First-principles data

Q: What does r2SCAN give for RhLaTe [P3m1]?
A: The ε2^inter(3 eV) is 12 and the ε2^inter(5 eV) is 9.1.

Task: estimate the r2SCAN result for Sc6C2OS3 [C2/m].
Answer: ε2^inter(3 eV) 5.9 and ε2^inter(5 eV) 7.1

Task: estimate the r2SCAN+rVV10 result for IrSnTe4 [C2/m].
Answer: ε2^inter(3 eV) 14 and ε2^inter(5 eV) 8.3

Q: What does r2SCAN+rVV10 give for C16H8Br4I3S12 [P-1]?
A: The ε2^inter(0.5 eV) is 1.0, the ε2^inter(0.75 eV) is 1.2, the ε2^inter(1 eV) is 1.4, the ε2^inter(1.25 eV) is 1.7, the ε2^inter(1.5 eV) is 0.27 and the ε2^inter(2 eV) is 0.25.

Q: What does r2SCAN give for Ca2Ni2Ge [C2/c]?
A: The ε2^inter(0.5 eV) is 47, the ε2^inter(0.75 eV) is 28, the ε2^inter(1 eV) is 26, the ε2^inter(1.25 eV) is 20, the ε2^inter(1.5 eV) is 22 and the ε2^inter(2 eV) is 15.

Task: estimate the r2SCAN result for RhGaSb [F-43m].
Answer: ε2^inter(3 eV) 10 and ε2^inter(5 eV) 11

Task: estimate the r2SCAN result for Ba2Mg4GaSi3 [P-4m2].
Answer: ε2^inter(0.5 eV) 20, ε2^inter(0.75 eV) 16, ε2^inter(1 eV) 15, ε2^inter(1.25 eV) 12, ε2^inter(1.5 eV) 8.9 and ε2^inter(2 eV) 11

Q: What does r2SCAN give for Ga2MgCa [P4/mmm]?
A: The ε2^inter(0.5 eV) is 60, the ε2^inter(0.75 eV) is 52, the ε2^inter(1 eV) is 35, the ε2^inter(1.25 eV) is 26, the ε2^inter(1.5 eV) is 23 and the ε2^inter(2 eV) is 10.

Task: estimate the r2SCAN result for Sn2Rh4Mg [R-3m].
Answer: ε2^inter(0.5 eV) 29, ε2^inter(0.75 eV) 21, ε2^inter(1 eV) 19, ε2^inter(1.25 eV) 20, ε2^inter(1.5 eV) 20 and ε2^inter(2 eV) 15

Q: What does r2SCAN give for CoGe4 [I4/mmm]?
A: The ε2^inter(3 eV) is 31 and the ε2^inter(5 eV) is 8.0.

Task: estimate the r2SCAN result for AlIn2Y3 [P4/mmm].
Answer: ε2^inter(3 eV) 13 and ε2^inter(5 eV) 5.1

Task: estimate the r2SCAN result for La2PdGe3 [Pmm2].
Answer: ε2^inter(0.5 eV) 35, ε2^inter(0.75 eV) 37, ε2^inter(1 eV) 23, ε2^inter(1.25 eV) 26, ε2^inter(1.5 eV) 24 and ε2^inter(2 eV) 19

Task: estimate the r2SCAN result for Ga2Hf [Imma].
Answer: ε2^inter(3 eV) 22 and ε2^inter(5 eV) 13

Q: What does r2SCAN give for CaY3Pd12 [P4/mmm]?
A: The ε2^inter(0.5 eV) is 18, the ε2^inter(0.75 eV) is 4.2, the ε2^inter(1 eV) is 5.1, the ε2^inter(1.25 eV) is 15, the ε2^inter(1.5 eV) is 14 and the ε2^inter(2 eV) is 13.

Q: What does r2SCAN give for Ga5Ir4Ni [P4/mmm]?
A: The ε2^inter(0.5 eV) is 46, the ε2^inter(0.75 eV) is 40, the ε2^inter(1 eV) is 33, the ε2^inter(1.25 eV) is 26, the ε2^inter(1.5 eV) is 23 and the ε2^inter(2 eV) is 15.

Q: What does r2SCAN give for V4Mn5Si [P4/mmm]?
A: The ε2^inter(3 eV) is 22 and the ε2^inter(5 eV) is 10.